DFT results

When AsGa5Sb4 (#8) is calculated with r2SCAN, the lowest zone-center optical phonon frequency (negative if imaginary) is 54.63 cm⁻¹.
When CdI2-type HfSe2 is calculated with rVV10, the average volume per atom is 25.8 Å³ per atom.
When GaSb (#166) (-2% uniaxial strain along [0001]) is calculated with r2SCAN, the lattice parameter a is 4.362 Å, the cell length c is 20.92 Å, the ρ_calc is 5.534 g/cm3, the mean nearest-neighbour (NN) spacing is 2.550 Å, the shortest Ga–neighbor distance in the first coordination shell is 2.437 Å and the longest Ga bond length in the first coordination shell is 2.663 Å. Experiment gives unstrained GaSb (F-43m) a density of 5.6137 g/cm³ (single crystal, 298 K).
When CaHMgP (#166) (+2% biaxial strain in the (11-20) plane) is calculated with HSE03, the calculated band-gap energy is 1.91 eV.